r2SCAN+D3(BJ) gives Cd$_{6}$HfO$_{8}$ (Fm$\bar{3}$m, No. 225) a mean electron effective mass of 0.20 m_e.